First-principles data

In2GaN2As in P3m1, trigonal, shear strain of +4.5% between the [1-100] and [11-20] directions
functional: DFT (PBEsol)
lowest ω_opt(Γ) (< 0 if imaginary): 54.97 cm-1

L12 VRh3, uniaxially strained by -2.4% along [001]
functional: r2SCAN meta-GGA
calculated band gap: 0.00 eV

SrPt3Al2 in P6/mmm, hexagonal
functional: r2SCAN meta-GGA
remark: without LO-TO splitting
ω_max(Γ): 372 cm-1

Ba2Nb2O7 in C2/m, at 8 GPa
functional: DFT (PBEsol)
volume: 14.6 Å3/atom

Al2SSe2 in I41md, tetragonal
functional: DFT (PBEsol)
signed birefringence (nε − nω): -0.044

CsNa4CuO2Se in P4/mmm
functional: r2SCAN meta-GGA
directional harmonic mean hole mass ⟨1/mh*⟩⁻¹: 0.803 mₑ

Ag2CaSiSSe3 in Cm, monoclinic
functional: r2SCAN meta-GGA
volume: 25.5 Å3/atom

Al3PN2 in P3m1
functional: HSE06 hybrid DFT
electronic density of states near the Fermi level (within about 0.2 eV): 0.042 states/eV per atom

NbZrW in Imma, orthorhombic
functional: r2SCAN+SOC
formation enthalpy: 0.34 eV atom⁻¹

Ta3Ru in Fm-3m, cubic, fixed Ta3Nb cell
functional: DFT (PBEsol)
room-temperature resistivity: 11.8 μΩ-cm

MgCaO2 in R-3m, rhombohedral
functional: r2SCAN meta-GGA
volume: 11.5 Å3/atom

MgSnO3 in P21/m
functional: mTASK
calculated smallest direct gap: 3.637 eV

Y3ZnNiCuAl3 in P-6, hexagonal
functional: r2SCAN meta-GGA
electronic density of states near the Fermi level (within about 0.2 eV): 0.657 states/eV per atom

Al2NP in Pmc21, orthorhombic, uniaxially strained by -1.5% along [010]
functional: SevenNet-l3i5+D3(BJ) (machine-learned potential)
energy difference ΔE with respect to the unstrained lattice: 1.016 meV per atom
σ (uniaxial, tension positive): -1.551 GPa

MnOs2Al3 in Cmmm, orthorhombic, fixed MnFe2Al3 cell
functional: HSE06 hybrid DFT
total magnetic moment per atom: 0.00 μB per atom

YZrInGa in P4mm, on the lattice of ScZrInGa
functional: r2SCAN meta-GGA
calculated band gap: 0.00 eV

ScInW2N6 in Pm, monoclinic, biaxially strained by -3% in the (100) plane, cell otherwise fixed
functional: GLLB-SC
calculated band gap: 2.84 eV

Cd4Zn2Se2Te3S in P1, triclinic, (100)-plane biaxial strain: +2%
functional: Stillinger-Weber (force field)
remark: without LO-TO splitting
ω_max(Γ): 386 cm-1

Hf3Te2SH3Br3 in Cm, monoclinic
functional: r2SCAN+D3(BJ)
average distance from S to its 6 nearest neighbors: 2.586 angstrom
average distance from Te to its 6 nearest neighbors: 2.880 angstrom

ordered CaGa1.5Al0.5 in Cm, monoclinic
functional: DFT (PBEsol)
volume: 20.8 Å3/atom

InBi2O4Br in P4/mmm, tetragonal
functional: DFT-LDA
volume: 16.4 Å3/atom

Ga3Al4P3As4 in R3m, rhombohedral
functional: HSE06 hybrid DFT
calculated smallest direct gap: 2.051 eV

PdCu3 in R-3m, rhombohedral
functional: r2SCAN meta-GGA
electronic density of states near the Fermi level (within about 0.4 eV): 0.344 states/eV per atom

BaCd5 in P6/mmm, hexagonal, fixed BaAg5 cell
functional: r2SCAN meta-GGA
room-temperature resistivity: 15.6 μΩ-cm